* isolated neutral K–Mn atom pair, lowest state found, E(AB) − E(A) − E(B): scalar-relativistic PBE0 (remark: not checked against measurements) pair interaction energy at an interatomic distance of 1.1 Å 48.01 eV, pair interaction energy at an interatomic distance of 1.2 Å 32.25 eV, pair interaction energy at an interatomic distance of 1.3 Å 21.85 eV, pair interaction energy at an interatomic distance of 1.4 Å 15.04 eV, pair interaction energy at an interatomic distance of 1.5 Å 10.64 eV, pair interaction energy at an interatomic distance of 1.6 Å 7.717 eV
* isolated neutral Si–Cr atom pair, lowest state found, E(AB) − E(A) − E(B): scalar-relativistic CCSD(T) (remark: not checked against measurements; less sure, as one determinant describes the pair poorly) pair interaction energy at an interatomic distance of 0.7 Å 267.8 eV
* an isolated pair of neutral Ca and Ta atoms, lowest electronic state found, relative to the separate atoms: scalar-relativistic MP2 (remark: not checked against measurements; lacks spin-orbit coupling, which matters here) pair interaction energy at an interatomic distance of 1 Å 138.9 eV, pair interaction energy at an interatomic distance of 1.1 Å 89.50 eV, pair interaction energy at an interatomic distance of 1.2 Å 58.38 eV, pair interaction energy at an interatomic distance of 1.3 Å 38.38 eV, pair interaction energy at an interatomic distance of 1.4 Å 25.00 eV, pair interaction energy at an interatomic distance of 1.5 Å 16.25 eV
* isolated neutral N–Rh atom pair, lowest state found, E(AB) − E(A) − E(B): scalar-relativistic PBE0 (remark: not checked against measurements) pair interaction energy at an interatomic distance of 1 Å 28.92 eV, pair interaction energy at an interatomic distance of 1.1 Å 14.01 eV, pair interaction energy at an interatomic distance of 1.2 Å 5.517 eV, pair interaction energy at an interatomic distance of 1.3 Å 0.805 eV, pair interaction energy at an interatomic distance of 1.4 Å -1.706 eV, pair interaction energy at an interatomic distance of 1.5 Å -2.963 eV
* an isolated pair of neutral Li and Kr atoms, lowest electronic state found, relative to the separate atoms: scalar-relativistic CCSD(T) (remark: not checked against measurements) pair interaction energy at an interatomic distance of 0.35 Å 677.6 eV, pair interaction energy at an interatomic distance of 0.4 Å 501.2 eV, pair interaction energy at an interatomic distance of 0.45 Å 373.8 eV, pair interaction energy at an interatomic distance of 0.5 Å 280.9 eV, pair interaction energy at an interatomic distance of 0.6 Å 165.2 eV, pair interaction energy at an interatomic distance of 0.7 Å 104.0 eV
* isolated neutral Nb–In atom pair, lowest state found, E(AB) − E(A) − E(B): scalar-relativistic ωB97M-V (remark: not checked against measurements) pair interaction energy at an interatomic distance of 2.4 Å -0.833 eV
* an isolated pair of neutral Cd and Cs atoms, lowest electronic state found, relative to the separate atoms: scalar-relativistic r²SCAN (remark: not checked against measurements) pair interaction energy at an interatomic distance of 3.75 Å -0.081 eV
* isolated neutral F–Tl atom pair, lowest state found, E(AB) − E(A) − E(B): scalar-relativistic CCSD(T) (remark: not checked against measurements) pair interaction energy at an interatomic distance of 0.25 Å 7063.5 eV, pair interaction energy at an interatomic distance of 0.3 Å 4545.5 eV, pair interaction energy at an interatomic distance of 0.35 Å 3063.3 eV, pair interaction energy at an interatomic distance of 0.4 Å 2148.3 eV, pair interaction energy at an interatomic distance of 0.45 Å 1547.8 eV, pair interaction energy at an interatomic distance of 0.5 Å 1133.4 eV
* an isolated pair of neutral Si and Co atoms, lowest electronic state found, relative to the separate atoms: scalar-relativistic MP2 (remark: not checked against measurements) pair interaction energy at an interatomic distance of 0.2 Å 7238.2 eV, pair interaction energy at an interatomic distance of 0.25 Å 4613.8 eV, pair interaction energy at an interatomic distance of 0.3 Å 3012.6 eV, pair interaction energy at an interatomic distance of 0.35 Å 2035.6 eV, pair interaction energy at an interatomic distance of 0.4 Å 1424.2 eV, pair interaction energy at an interatomic distance of 0.45 Å 1022.4 eV
* isolated neutral Zr–Sn atom pair, lowest state found, E(AB) − E(A) − E(B): scalar-relativistic Hartree-Fock (remark: not checked against measurements) pair interaction energy at an interatomic distance of 0.3 Å 11673.5 eV, pair interaction energy at an interatomic distance of 0.35 Å 8030.1 eV, pair interaction energy at an interatomic distance of 0.4 Å 5525.2 eV, pair interaction energy at an interatomic distance of 0.45 Å 3932.8 eV, pair interaction energy at an interatomic distance of 0.5 Å 2900.3 eV, pair interaction energy at an interatomic distance of 0.6 Å 1682.2 eV
* homonuclear pair of neutral iron atoms in isolation, lowest state found, E(AB) − E(A) − E(B): scalar-relativistic ωB97M-V (remark: not checked against measurements) pair interaction energy at an interatomic distance of 2 Å 0.583 eV
* isolated neutral Lu–Hf atom pair, lowest state found, E(AB) − E(A) − E(B): scalar-relativistic ωB97M-V (remark: not checked against measurements; lacks spin-orbit coupling, which matters here) pair interaction energy at an interatomic distance of 1.8 Å 6.536 eV, pair interaction energy at an interatomic distance of 2 Å 2.411 eV, pair interaction energy at an interatomic distance of 2.2 Å 0.229 eV, pair interaction energy at an interatomic distance of 2.4 Å -0.468 eV